Computed values

Within DFT-r2SCAN, a (11-20) film of Sr2BiI (about 10 Å thick (on the ordered crystal's own axes), with P for the outermost Bi) is found to have an ionization energy of 3.38 eV.

Within DFT-PBEsol, Ni substituting for Mn in Mn2Ga5 in P4/mbm (1 in 12) is found to have a substitution energy of 0.01 eV.

Within SOGGA, N substituting for O (site 1 of 4) in Ba2SrCr2O8 in R3m (1 in 16) is found to have a density of states within about 0.4 eV of the Fermi level of 0.341 states/eV per atom, a spin polarisation near the Fermi level of 85.29 %, a net spin moment of the cell of 3 μB and a largest spin moment on one atom of 0.959 μB.

Within SevenNet-0 (machine-learned potential), La2CoRh3Pt6 in No. 12 (remark: not the ground state) is found to have a bulk modulus of 162 GPa.